With LDA on PBEsol geometries, we obtain for randomly placed B atoms on Si sites in CoSi2 (Fm-3m) (2.9 per 100 lattice sites, or 4% of the Si sites) a density of states at the Fermi level of 0.33 states/(eV atom).
Calculations on gaseous Nb(C2H6Se)Cl5 (C2H6Se has SMILES C[Se]C) (from the crystal with space group Cmc21, 2 formula units per primitive cell) with rev-vdW-DF2 yield a dipole moment μ of 4.66 D, a lowest harmonic vibrational frequency of 35 cm⁻¹, a ⟨Nb–Cl⟩ of 2.329 angstrom and a ⟨Nb–Se⟩ of 2.881 angstrom.
Calculations on a C atom (bonded to 2 H, O and C) of intact adsorbed EtOH on a-InGaZnO4 (6.9 OH/nm²) (adsorbed at an areal density of 0.86/nm²) with r2SCAN ΔSCF on r2SCAN+rVV10 geometries (remark: not checked against measurements; one small patch, and a learned potential made the glass; the surface is metastable, as it has a lower form) yield a core-level C 1s binding-energy shift (relative to C bonded to 2 H, O and C in gaseous EtOH) of -1.20 eV, an initial-state part of the C 1s shift (relative to C bonded to 2 H, O and C in gaseous EtOH) of 0.39 eV and a final-state (screening) part of the C 1s shift (relative to C bonded to 2 H, O and C in gaseous EtOH) of -1.59 eV.
With optB86b-vdW on r2SCAN geometries, we obtain for a neutral molybdenum vacancy in MoSi2 (I4/mmm) (remark: not checked against measurements; may not be converged with the cell's size) a defect formation energy with the Mo chemical potential set to bulk Mo of 3.64 eV.
With DFT (r2SCAN), we obtain for an O atom (bonded to 1 In, 1 Ga and 2 Zn; 3.53 Å from the defect) at an O vacancy (charge 0; the missing O was bonded to 1 In, 1 Ga and 2 Zn; nearest metals Zn at 1.7 Å, In at 1.7 Å, Ga at 2.0 Å, Zn at 2.4 Å and Zn at 3.5 Å) in amorphous 2:1:3 indium-gallium-zinc oxide (remark: not checked against measurements; a learned potential made the glass; it may ionize in a larger cell; includes a lasting rearrangement of the glass; with the core hole its sign may differ) an initial-state O 1s core-level binding energy shift relative to the O average in the defect-free film of 0.28 eV and an initial-state O 1s core-level shift (CLS) from the same atom's binding energy in the pristine structure of 0.07 eV.
With PBEsol on r2SCAN geometries, we obtain for tungsten diffusing by the vacancy mechanism in Ru (P6_3/mmc) (substitutional on the Ru site, paired with V_Ru) (remark: the same calculation in r2SCAN missed its lab check on differences between solutes) an intrinsic diffusion activation energy (equilibrium vacancies) of 5.45 eV and a diffusion activation energy at constant vacancy concentration of 2.41 eV.
Calculations on the aqueous equilibrium C2H10N2²⁺ ⇌ C2H9N2⁺ + H⁺ (ligand, in any protonation state: ethylenediamine) with LC-ωPBE-D3(BJ)/SMD//B3LYP-D4 with no outer waters and a literature proton hydration energy (remark: the same calculation in ωB97M-V/SMD missed its lab check; the method's mean absolute error on like measurements is 3.8 log units) yield an acid dissociation constant (pKa) at 25 °C of 6.0.
Calculations on the gas-phase reaction Al(MeCp)Cl2 → AlCl2 + MeCp with a collision-limit estimate on CCSD(T)//PBE0-D3(BJ) with Lindemann falloff (remark: not checked against measurements) yield a log10 of the upper limit to the rate constant in s⁻¹ at 300 °C in 100 Pa of N2 of -10.3.
Calculations on the gas-phase dissociative ionization e⁻ + CH3OO → OCH3 + O⁺ + 2 e⁻ (parent molecule: methylperoxyl radical) with r2SCAN-D4//ωB97X-D3(BJ) (remark: not checked against measurements) yield a thermochemical threshold Eth(0 K) of 16.36 eV.
Calculations on the (010) surface of polar orthorhombic (Pca21) HfO2 (polar axis c, with water at a chemical potential of -1.5 eV from a free molecule's energy at 0 K, lowest termination found) with r2SCAN+rVV10 (remark: not checked against measurements) yield a water coverage of 7.6 H2O per nm².
Calculations on the reaction Al(hfac)(CH3)2* → Al(CH3)2* + hfac* on Rh(111) (hfac: hexafluoroacetylacetonate) with optB88-vdW//rev-vdW-DF2 (remark: the same calculation in rev-vdW-DF2 missed its lab check; DFT didn't follow the whole path) yield an ETS relative to the gas-phase reactant of -1.52 eV.
With DFT (r2SCAN), we obtain for an N vacancy in a stack of amorphous SiO2 between TaN(001) electrodes with 4.0 more O per nm² (4.4 Å inside the electrode from interface 1, at a site bonded to 6 Ta, 8.0×10¹³ per cm²) (remark: one site in one model) a closest Ta-Ta approach across the vacancy of 2.84 angstrom.
Calculations on the reaction HfCp(NMe2)3 → C11H22HfN3* + H* (by C-H scission; HfCp(NMe2)3 = (cyclopentadienyl)tris(dimethylamido)hafnium) at a full inhibitor layer of trimethoxy(phenyl)silane (bound by SiPh(OMe)3 → SiC9H13O3* + ½ H2; 1.3 per nm²) on clean (110) facet of W (in-plane cell area 1.48 nm², pressure of the gas 10 Pa) with transition-state theory on rev-vdW-DF2//r2SCAN+rVV10 (remark: not checked against measurements; with estimated vibrations) yield an activation energy for reaction out of the adsorbed state from the Arrhenius equation at 250 °C of 0.72 eV, a decadic logarithm of the rate coefficient in s⁻¹ for reaction out of the adsorbed state at 250 °C of 1.2 and a log10 of the fraction of impinging molecules that react at 250 °C of -9.0.
Calculations on the reaction Ir(EtCp)(cod)* → Ir(EtCp)* + cod* on Si-terminated IrSi(011) (axes b < a < c) (cod: 1,5-cyclooctadiene) with RPBE//rev-vdW-DF2 (remark: this method puts whole depositions too far uphill) yield a ΔE of reaction with adsorbates at infinite separation of -1.86 eV.
Calculations on a fluorine-for-oxygen substitution in zircon (ZrSiO4) (charge +1, atom: Zr with 7 O at 2.04 to 2.30 Å and 1 F at 2.31 Å, 2.3 Å from the defect) with HSE06 ΔSCF on r2SCAN geometries (remark: such values missed their lab check, which had only other elements) yield a Zr 3d core-level shift (CLS) referenced to the ideal bulk crystal of 0.55 eV.
Calculations on the palladium interstitial in 2H-WSe2 (chemical potentials referenced to the elemental phases) with rev-vdW-DF2 with HSE06 band edges (remark: a lower state may be missing; not checked against measurements) yield a defect formation energy with EF halfway between the VBM and CBM of 1.61 eV and a ground-state defect charge for EF − EV = Eg/2 of 0.00 e.